{"compound": "NaCrF4", "space_group": "P21/c", "method": "a study of an altermagnet's splitting in HSE06 (with r2SCAN's k-mesh correction)", "mean altermagnetic splitting in HSE06 [eV]": 0.006}
{"compound": "rhombohedral silver cyanide", "space_group": "R3m, rhombohedral", "method": "r2SCAN meta-GGA", "electronic permittivity": 3.35, "lowest optical vibration at Γ [cm⁻¹]": 132, "highest vibration at Γ, with the longitudinal shift [cm⁻¹]": 2228}
{"compound": "TiF4", "space_group": "I4122", "method": "r2SCAN meta-GGA", "net moment [μB/atom]": 0.0}
{"compound": "Zr5Ga4", "space_group": "P63/mcm", "method": "r2SCAN meta-GGA", "energy of formation [eV/atom]": -0.6}